Simulation summary

CsCl-type ScAl by DFT (PBEsol) => density of states within about 0.2 eV of the Fermi level 0.408 states/eV per atom, mean Fermi velocity 4.488 10⁵ m/s, Drude plasma energy (mean over directions) 3.481 eV, resistivity times mean free path, ρλ (mean over directions) 20.06 10⁻¹⁶ Ω m²
CdZnGa4O8 (F-43m), on the lattice of CdZnAl4O8 by DFT (PBEsol) (remark: without LO-TO splitting) => highest zone-center phonon frequency 832 cm⁻¹
lithium bismuthate (R-3, #148) by MACE-MPA-0 (machine-learned potential) (remark: without LO-TO splitting) => highest zone-center phonon frequency 558 cm⁻¹
Pb2HgSe3 (Immm, #71) by PET-OMat-S (machine-learned potential) => lowest optical phonon at the zone centre (negative if imaginary) -37.49 cm⁻¹
As2Sb2SeS3Te2, atomically thin sheet by PET-OMat-S (machine-learned potential) (remark: without LO-TO splitting) => highest zone-center phonon frequency 311 cm⁻¹
kochkarite (PbBi4Te7) (P-3m1, #164), uniaxial strain ε = +1.6% along [11-20] by revPBE+D3 => calculated band gap 0.31 eV [experiment: unstrained PbBi4Te7 (P-3m1): band gap = 0.2 eV]
gallium phosphide (P6_3/mmc, #194) by DFT (PBE) => formation energy 0.01 eV per atom [experiment: GaP (sphalerite, F-43m): formation enthalpy = -24.4 kcal/mol, or -0.529 eV/atom (298 K, dissociation pressure)]
Co2PtPd (P4mm) by EAM (force field) => volume 13.0 Å³ per atom
RuMnPtNi (Pmmm, #47) by DFT (PBEsol) => volume 12.7 Å³ per atom
V3S4Se2 (P-3m1), +0.5% uniaxial strain along [11-20] by DFT (LDA) => largest spin moment on one atom 0.012 μB
Mg2SSe (P-4m2, #115) by DFT (PBEsol) (remark: doubtful: it includes the strain energy of another functional's geometry) => formation energy -1.31 eV per atom
YGa2AlAs4 (Pm, #6) by DFT (LDA) => formation energy -0.41 eV per atom
SnGe (C2/m, #12), +2.25% equibiaxial strain in (001) by GFN1-xTB (tight binding) (remark: without LO-TO splitting) => highest zone-center phonon frequency 215 cm⁻¹
RhCo2Ni (P4/mmm, #123) by DFT (r2SCAN) => density of states within about 0.2 eV of the Fermi level 0.856 states/eV per atom, mean Fermi velocity 3.655 10⁵ m/s, spin polarisation near the Fermi level -58.11 %, largest spin moment on one atom 2.029 μB
AlGaF6 (R-3) by MACE-MPA-0 (machine-learned potential) => volume 12.0 Å³ per atom
LiAgNb2O6 (R3, #146), +3.6% equibiaxial strain in (0001) by GLLB-SC => calculated band gap 4.76 eV
Cd2SnSiN4 (Pc, #7), under +4.5% shear between [010] and [001] by DFT (PBE) => hole mass (harmonic mean over directions) 0.404 m_e, energy relative to the unstrained cell 6.267 meV/atom, shear stress 3.173 GPa
CoPdGeSi (Pmn2_1, #31) by DFT (LDA) => density of states within about 0.2 eV of the Fermi level 0.323 states/eV per atom
Ta2HfMoSe8 (P3m1, #156) by DFT (LDA) => calculated band gap 0.00 eV
CuBiH4 (Cmmm, #65) by PBE+D3(BJ) => calculated band gap 0.00 eV
Ca2SbI (P3m1, #156) by SCAN => formation energy -1.43 eV per atom
B5AlSb6 (Cm, #8) by SevenNet-0 (machine-learned potential) => lowest optical phonon at the zone centre (negative if imaginary) 60.78 cm⁻¹
Ga3Al3P5As (Pmm2, #25), uniaxial strain ε = +0.5% along [100] by HSE06@PBE => calculated smallest direct gap 2.209 eV
Bi3SbS3Te3 (R3m, #160) by DFT (r2SCAN) => mean electron effective mass 0.56 electron masses